First-principles data

| Compound | Space group | Case | Theory | Remark | Highest zone-center phonon frequency [cm⁻¹] |
|---|---|---|---|---|---|
| YCoAl2 | Cmcm | uniaxial strain ε = +1.5% along [100] | DFT (r2SCAN) | without LO-TO splitting | 358 |
| La2AgMg | Amm2 | with the lattice vectors of Sr2AgMg | hybrid DFT (HSE06) | without LO-TO splitting | 157 |
| Al6P3SbAs2 | Cm | - | GFN1-xTB (tight binding) | without LO-TO splitting | 419 |
| SrPbFeTaO6 | F-43m | - | PET-OMat-S (machine-learned potential) | not the ground state; without LO-TO splitting | 878 |
| scandium oxyorthosilicate | Cmc2_1 | - | MACE-MPA-0 (machine-learned potential) | without LO-TO splitting | 994 |
| ReSn2S2Se4 | P3m1 | - | r2SCAN+rVV10 | without LO-TO splitting | 334 |
| PbGe3Si2N8 | R3m | - | DFT (r2SCAN) | without LO-TO splitting | 956 |
| RuCu7 | P4/mmm | - | DFT (PBEsol) | without LO-TO splitting | 260 |
| Ge5Si2C | Cmm2 | - | hybrid DFT (HSE06) | without LO-TO splitting | 604 |
| Rb4HCl2Br | P2/m | with the lattice vectors of Cs4HCl2Br | DFT (PBEsol) | without LO-TO splitting | 337 |
| InBAl2Sb4 | I-4 | - | DFT (r2SCAN) | without LO-TO splitting | 503 |
| ordered Ga0.5Al0.5As | R-3m | - | DFT (PBEsol) | without LO-TO splitting | 233 |
| Co2IrZn | P4/mmm | - | DFT (PBEsol) | without LO-TO splitting | 248 |
| HfZrCoNi | Amm2 | - | DFT (PBEsol) | without LO-TO splitting | 224 |
| Ag2LaAs2 | P-3m1 | - | DFT (PBEsol) | without LO-TO splitting | 178 |
| Ti2NbMoN2 | Imm2 | - | DFT (PBEsol) | without LO-TO splitting | 675 |
| Ir4PdAuZn6 | I4/mmm | +2% uniaxial strain along [001] | PET-MAD-S 1.6 (machine-learned potential) | without LO-TO splitting | 230 |
| BaMgIn3 | I-4m2 | (001) in-plane biaxial strain of +0.5% | hybrid DFT (HSE06) | without LO-TO splitting | 189 |
| TaNi5 | F-43m | - | SevenNet-0 (machine-learned potential) | without LO-TO splitting | 433 |
| magnesium acetylide | P4_2/mnm | (001) in-plane biaxial strain of +1% | DFT (r2SCAN) | without LO-TO splitting | 1962 |
| LaSbAs | P-6m2 | - | DFT (PBEsol) | without LO-TO splitting | 122 |
| In2Al5As6Sb | R3m | (0001) in-plane biaxial strain of -0.75% | MACE-MPA-0+D3(BJ) (machine-learned potential) | without LO-TO splitting | 361 |
| V5Ag | Cmmm | - | DFT (PBEsol) | without LO-TO splitting | 297 |
| CuTaSn | P63/mmc | - | PET-OMat-S (machine-learned potential) | without LO-TO splitting | 194 |